Q: What does DFT (r2SCAN) give for an O atom (bonded to 2 Ga and 1 Zn; 3.91 Å from the defect) at an O vacancy (charge 0; the missing O was bonded to 2 In and 1 Ga; nearest metals In at 1.4 Å, Ga at 1.7 Å, In at 2.2 Å, Ga at 3.7 Å and Ga at 3.7 Å) in am-InGaZnO4 (remark: such values missed their lab check; a learned potential made the glass)?
A: The C_Q(¹⁷O) is 5.05 MHz and the electric field gradient asymmetry parameter is 0.85.